First-principles data

Mg4PdTl (space group I422)
functional: DFT (r2SCAN)
E_form: -0.2 eV/atom

Sc₂O (space group P3̄m1)
functional: RPA@r²SCAN
E_form: -2.1 eV/atom

CuCd₂InSe₄ (space group Cm)
functional: r²SCAN+D3(BJ)-ATM
E_form: -0.6 eV/atom

Ba₂Ca₆Zn₃Ag (space group I4mm)
functional: hybrid DFT (HSE06)
E_form: -0.1 eV/atom